Calculated properties

At the r2SCAN level, the ordered Ga0.2Al0.8Sb(100) surface in Imm2, #44 (thickness t = 6.5 Å) shows a specific surface energy of 0.66 J/m2.

At the PET-OMat-S (machine-learned potential) level, the magnesium germanium nitride(11-20) surface in R-3m, #166 (thickness t = 8.9 Å) shows a specific surface energy of 1.83 J/m2.